Simulation summary

| crystal | space group | method | average electron effective mass [m0] |
|---|---|---|---|
| Rb$_{2}$S$_{4}$ScY | #164 | PBEsol | 0.66 |